First-principles data

- the gas-phase dissociative electron attachment e⁻ + SiF3(StBu) → SiF3 + StBu⁻: CCSD(T)//ωB97X-D3(BJ) (remark: not checked against measurements) thermochemical threshold energy at 0 K 2.02 eV
- gas-phase dissociative electron attachment e⁻ + TaCl4(hfac) → TaCl4 + hfac⁻, hfac: hexafluoroacetylacetonato: ωB97M-V//ωB97X-D3(BJ) (remark: not checked against measurements) thermochemical threshold energy at 0 K 0.12 eV